DFT results

Q: What does r2SCAN+rVV10 give for a substrate-free Hf$_{0.5}$Zr$_{0.5}$O$_{2}$ film 6 cation layers thick, cut parallel to the (010) plane of the antipolar Pbca crystal (indexed on a 10.0 × 5.2 × 5.1 Å cell, Hf and Zr in alternate planes, in-plane lattice relaxed, with areas as cut, bare) (remark: not checked against measurements)?
A: The out-of-plane distance between metal-ion layers 1 and 2, numbered from the termination with the higher vacuum level is 2.508 Å, the out-of-plane distance between metal-ion layers 2 and 3, numbered from the termination with the higher vacuum level is 2.621 Å, the out-of-plane distance between metal-ion layers 3 and 4, numbered from the termination with the higher vacuum level is 2.605 Å, the out-of-plane distance between metal-ion layers 4 and 5, numbered from the termination with the higher vacuum level is 2.631 Å and the out-of-plane distance between metal-ion layers 5 and 6, numbered from the termination with the higher vacuum level is 2.532 Å.

Q: What does r2SCAN+rVV10 give for a self-supporting (110)-cut sheet of orthorhombic HfO$_{2}$ (polar space group Pmn2_1, No. 31) made up of 2 layers of cations (indexed on a 3.4 × 5.1 × 3.8 Å cell, bare) (remark: not checked against measurements)?
A: The distance between cation planes 1 and 2, counting inward from the surface (average of top and bottom faces) is 2.774 Å.

Task: estimate the r2SCAN+rVV10 result for an unsupported 12-cation-layer ZrO$_{2}$ (112) slab cleaved from the tetragonal P42/nmc phase (indexed on a 3.6 × 3.6 × 5.2 Å cell, bare) (remark: not checked against measurements).
Answer: distance between cation planes 1 and 2, counting inward from the surface (average of top and bottom faces) 1.524 Å, distance between cation planes 2 and 3, counting inward from the surface (average of top and bottom faces) 1.995 Å, distance between cation planes 3 and 4, counting inward from the surface (average of top and bottom faces) 1.789 Å, distance between cation planes 4 and 5, counting inward from the surface (average of top and bottom faces) 1.824 Å, distance between cation planes 5 and 6, counting inward from the surface (average of top and bottom faces) 1.821 Å and distance between cation planes 6 and 7, counting inward from the surface (average of top and bottom faces) 1.814 Å